- ZrSi2-type HfGe₂(010) with a hexagonal VB₂(101̄1) overlayer: r²SCAN+rVV10 work of separation W_sep 3.26 J m⁻², shortest interatomic distance across the interface 2.25 angstrom, contact potential difference V_CPD 0.880 eV
- tetragonal BaMoO₄(001) with a cubic ScSb(100) overlayer, lattice match 2: r²SCAN+rVV10 (remark: this method failed a lab check: work of separation) work of separation W_sep 0.671 J m⁻²
- zircon-type ZrSiO₄(100) with a tetragonal NbP(101) overlayer: r²SCAN+rVV10 (remark: this method failed a lab check: work of separation) work of separation W_sep 1.49 J m⁻²
- C2/c LaNbO4(22-1) on R-3m NaLuS2(0001): r²SCAN+rVV10 work of separation W_sep 0.459 J m⁻², shortest interatomic distance across the interface 2.20 angstrom, interface dipole (ID) 1.10 eV